Calculated properties

At the DFT (r2SCAN) level, Heusler Ru2HfSn in Fm-3m shows an E_coh of 6.25 eV per atom.
According to DFT (r2SCAN), lead hexaferrite (PbFe12O19) has an E_coh of 5.17 eV per atom.
At the DFT (r2SCAN) level, B1 SrO shows an E_coh of 5.28 eV per atom. In experiments on it, the cohesive energy is 240 kcal/mol.
According to r2SCAN+rVV10, Lu5Si3 in P63/mcm has an E_coh of 5.46 eV per atom.